Computed values

[scalar-relativistic PBE0] an isolated pair of neutral Ge and Pb atoms, lowest electronic state found, classical scattering by the repulsive part of the potential, by centre-of-mass energy (remark: not checked against measurements): momentum-transfer cross section (at 100 eV) = 4.88 Å², momentum-transfer cross section (at 300 eV) = 3.20 Å², momentum-transfer cross section (at 1000 eV) = 1.84 Å², momentum-transfer cross section (at 3000 eV) = 1.01 Å²
[a mean-field microkinetic model on r²SCAN+rVV10//rev-vdW-DF2 (worse than guessing on published processes)] thermal atomic layer deposition of RhSi from Rh(CH2CHCH2)(CO)2 and then SiH3Cl on the silicon-terminated RhSi(011) surface (MnP structure, b < a < c), doses: 10 Pa for 2 s then 100 Pa for 10 s, with 5 s purges (remark: this model missed its lab check; growth from the precursor alone may be false; the model has no sink for the precursor's carbon, so any that stays limits growth; some by-products' volatility is assumed; no growth of RhSi, with solid SiC favoured; that may be false, as this functional puts deposition too far uphill): net Rh growth per cycle (200 °C) = 0.0064 atoms/nm², net Si growth per cycle (200 °C) = 0.0086 atoms/nm²
[ωB97M-V//ωB97X-D3(BJ)] the gas-phase dissociative ionization e⁻ + CF3CH2OCF2CHF2 → CHF2CF2O⁺ (rearranged) + CF3CH2 + 2 e⁻, parent molecule: 1,1,2,2-tetrafluoroethyl 2,2,2-trifluoroethyl ether: thermochemical threshold energy at 0 K = 11.28 eV
[HSE06 ΔSCF on HSE06+D3(BJ) geometries] amorphous Al2O3 film on a monolayer of WSe2, O atom (bonded to 2 H at 0.96 to 1.01 Å and 1 Al at 1.91 Å; 0.9 Å into the amorphous Al2O3 from the interface) in a stack (remark: atoms' shifts narrowly missed their lab check; one small model of the interface): core-level O 1s binding-energy shift (relative to the mean line inside the amorphous Al2O3) = 2.18 eV
[r²SCAN+rVV10] (101)-oriented alpha-cristobalite SiO2 with 4.9 Q3 Si-OH surface sites per nm², band of the twist of CH2 bonded to two C (mixed with the rock of CH3 bonded to C; bend of CH bonded to two C and Ru; one mode per cell) at the reacting site after the step O-H* + Ru(EtCp)(dmpd) → O-Ru(EtCp)* + Hdmpd (dmpd = 2,4-dimethylpentadienyl), 1.6 nm² surface cell (remark: the product may have lower forms): share of the named motion in the band = 53 %
[harmonic transition-state theory on r²SCAN+rVV10//rev-vdW-DF2] SiH* → H* + Si* on SiCl-precovered Mo(110) (7.1 SiCl/nm²), supercell area of 1.12 nm² (remark: the same calculation in rev-vdW-DF2 missed its lab check on clean surfaces' barriers; the barrier may be far too high, as the top wasn't joined to the reactant; no saddle, as the path falls straight to the products): log10 of the forward rate constant in s⁻¹ (200 °C) = -7.2, log10 of the forward rate constant in s⁻¹ (300 °C) = -3.7, log10 of the forward rate constant in s⁻¹ (400 °C) = -1.2, log10 of the backward rate constant in s⁻¹ (300 °C, per site at unit coverages) = 3.0
[HSE06] oxygen-vacancy–sulfur complex near the interface of an amorphous Al2O3 film on amorphous InGaZnO4, at a depth of 0.6 Å in amorphous Al2O3 from interface 1 (remark: one site in one model; a metastable level; the passivant doesn't stay bonded at the defect; includes a wider rearrangement of the stack; its depth differs with its charge; this method missed its lab check): transition level above valence band of amorphous InGaZnO4 (+4/+3) = 2.51 eV
[transition-state theory on CCSD(T)//PBE0-D3(BJ)] gas-phase reaction PEt3 + NH3 → PEt2(NH2) + C2H6 (remark: not checked against measurements; the barrier from the reactants' complex may be much higher): log10 of the rate per molecule in s⁻¹ under 100 Pa of the co-reactant (200 °C) = -30.1, log10 of the rate per molecule in s⁻¹ under 100 Pa of the co-reactant (300 °C) = -24.4, log10 of the rate per molecule in s⁻¹ under 100 Pa of the co-reactant (400 °C) = -20.3
[rev-vdW-DF2] 4-monolayer MoSe2 film in the AbA/BcB/CaC/AbA configuration, site letters run upward through the stack, cations lowercase and anions uppercase (remark: not checked against measurements): lattice constant (fixed at the lone layer's) = 3.294 Å, interlayer binding energy (per interface) = 22.61 meV/Å², electrostatic potential step (vacuum above minus below) = -164.8 mV, out-of-plane 2D polarization (positive upward) = -1.459 pC/m
[LAK on r²SCAN geometries] non-crystalline In–Ga–Zn oxide with [In]:[Ga]:[Zn] = 1:2:1, In atom (bonded to 5 O; 2.81 Å from the defect) at an O vacancy holding one H (charge +1; as H on metal; the missing O was bonded to 2 In and 1 Ga; nearest metals In at 2.0 Å, In at 2.1 Å, Ga at 3.0 Å, In at 3.3 Å and Zn at 3.3 Å) (remark: such values missed their lab check, which had only other elements; a learned potential made the glass): quadrupole coupling C_Q of ¹¹⁵In = 294 MHz
[HISS] V_O–F complex near the Si(001)/HfO2 interface, 0.3 Å into the amorphous HfO2 from interface 1, the upper (001) face of Si against HfO2 (remark: one site in one model; a metastable level in HSE06; the same calculation in HSE06 missed its lab check): transition level above valence band of Si (0/-1) = 1.04 eV
[HSE06 on r²SCAN geometries] non-crystalline In–Ga–Zn oxide with [In]:[Ga]:[Zn] = 2:2:1, In atom (bonded to 5 O; 2.98 Å from the defect) at interstitial H (charge -1; as H on metal; nearest metals Ga at 1.5 Å, Ga at 2.5 Å, In at 2.6 Å, In at 3.0 Å and In at 3.1 Å) (remark: such values missed their lab check, which had only other elements; a learned potential made the glass; usually not the lowest form at this charge; includes a lasting rearrangement of the glass; the sign means little, as η is near 1): quadrupole coupling C_Q of ¹¹⁵In = -277 MHz
[rev-vdW-DF2] breakup of surface-bound TiNI2 into surface-bound TiI2 and N fragments on (100)-oriented, N/Ti-terminated TiN (remark: a much lower path may exist): Ti-N distance in the transition state (breaking bond) = 2.73 Å, magnitude of the transition state's imaginary frequency (rigid slab) = 29 cm-1, net Bader charge on the adsorbate in the transition state = -0.62 e, zero-point correction to the forward barrier = -0.03 eV
[r²SCAN + spin-orbit coupling + Boltzmann transport with a constant mean free path] RbAgF3 (space group I4/mcm), geometry optimized at the r²SCAN level (remark: the same calculation in r2SCAN missed its lab check; the mean Hall coefficient's sign depends on the scattering that is assumed): ordinary weak-field Hall coefficient at 295 K (negative if electron-like) (field along a) = -6.47 ×10⁻¹⁰ m³/C, ordinary weak-field Hall coefficient at 295 K (negative if electron-like) (field along c) = 3.14 ×10⁻¹⁰ m³/C, ordinary weak-field Hall coefficient at 295 K (negative if electron-like) (averaged over directions) = -3.27 ×10⁻¹⁰ m³/C
[HSE06] HZO (space group Pc), V(O), O position, neighbour shell 2 Hf + 2 Zr averaging 2.19 Å, spin moment 1 μB at q = +1, 0 μB at q = 0, metastable at q = +1: transition level above valence band (+1/0) = 3.83 eV, transition level below conduction band (+1/0) = 1.79 eV
[r²SCAN+rVV10] bare, unpassivated NiSi(010) (space group No. 62, Pnma setting, b shortest), N atom (bonded to O, and to Si and Ni of the surface) of intact adsorbed NO, adsorbed at a surface density of 0.89 × 10¹⁴ per cm² (remark: the thin slab distorts; the surface is metastable, as it has a lower form; at best metastable, as a reacted form is lower): bond length N-O = 1.46 Å, bond length N-Si (to the surface) = 1.77 Å, bond length N-Ni (to the surface) = 1.91 Å, height above the adsorbate-free surface's top heavy atom = 0.6 Å
[r²SCAN+rVV10] polar orthorhombic (Pca2_1) Hf0.5Zr0.5O2, Y on 6.25% of cation sites, compensating O vacancies on 1.56% of O sites, uncompensated O vacancies on 3.12% of O sites, zero stress, one Hf15Zr15Y2O61 special quasirandom structure (SQS): volume per cation site = 33.74 Å³, mean polar displacement of the anions from their fluorite sites = 0.275 Å
[PBE0-D3(BJ)//ωB97X-D3(BJ)] gas-phase reaction e + MoOS2 → MoOS + S⁺ + 2e (remark: not checked against measurements): thermochemical threshold energy at 0 K = 14.51 eV
[r²SCAN] diamond cubic silicon, C(i)–H(i) complex, charge 0, C1 symmetry, local vibrational mode: the 5th highest of 7: isotope shift of the harmonic wavenumber (¹³C in place of ¹²C at the defect's C) = -19.6 cm-1
[r²SCAN+rVV10//rev-vdW-DF2] Ir(CH2CHCH2)(CO)3 adsorbed on Ir(111) (remark: the same calculation in rev-vdW-DF2 missed its lab check on binding energies; a bond is so stretched that an adsorbate may be little more than its pieces; a ligand is bound by another atom than usual; some starts fell apart, so it may be short-lived): harmonic free energy of adsorption at 10 Pa (200 °C) = -2.97 eV, harmonic free energy of adsorption at 10 Pa (300 °C) = -2.64 eV, harmonic free energy of adsorption at 10 Pa (400 °C) = -2.31 eV
[r²SCAN+rVV10] near-interface Si dangling bond with two C and one N back-bonds at nitrided SiO2 on 4H-SiC(11-20), 0.6 Å into the 4H-SiC from interface 1, total charge 0, reaction: Si• + HCl → Si-Cl + H (remark: one path at one site in one model; the start is hardly a minimum; the reactants have a lower arrangement; the products have a lower arrangement; not checked against measurements): reaction energy (final less initial state) = -0.44 eV
[rev-vdW-DF2] one C adatom on a bare (001)-oriented surface of the tetragonal W2N polymorph with the β-Mo2N crystal structure (remark: the surface is metastable, as it has a lower form): distance to the nearest W atom (at the easiest hop's saddle) = 1.94 Å, height above the clean surface's outermost atom (at the easiest hop's saddle) = 0.94 Å, Bader charge (at the easiest hop's saddle) = -1.05 e, magnitude of its Hirshfeld spin moment (at the easiest hop's saddle) = 0.00 μB
[r²SCAN+rVV10] shorted metal-ferroelectric-metal structure of Pca2_1 Hf0.5Zr0.5O2(001) with Mo(110) as top and bottom electrodes, 8 cation planes thick, ordered alloy, bcc Mo strained to fit the film, abrupt single-domain model, polarization counted from cubic fluorite, polarized from bottom to top, with one O vacancy between cation planes 5 and 6 from the bottom, on a site that is threefold in the bulk, one per 79 Å², neutral cell, planes counted from the interface that the polarization points away from (remark: not checked against measurements; the defect is spread over several sites): density of states at the Fermi level in cation plane 1 = 0.12 per eV per cation, density of states at the Fermi level in cation plane 2 = 0.0089 per eV per cation, density of states at the Fermi level in cation plane 3 = 0.00063 per eV per cation, density of states at the Fermi level in cation plane 4 = 0.00010 per eV per cation, density of states at the Fermi level in cation plane 5 = 0.00019 per eV per cation, density of states at the Fermi level in cation plane 6 = 0.0015 per eV per cation
[r²SCAN+rVV10] slab model of the tetragonal ZrO2 (110) surface (P42/nmc, free-standing, 6 cation layers), indices referred to a 3.6 × 3.6 × 5.2 Å cell, 2 O adsorbed as peroxide per 26 Å² surface cell on each side (remark: not checked against measurements): mean bond length in cation layer 1 (counted from the surface, mean of both faces) = 2.242 Å, mean bond length in cation layer 2 (counted from the surface, mean of both faces) = 2.152 Å, mean bond length in cation layer 3 (counted from the surface, mean of both faces) = 2.159 Å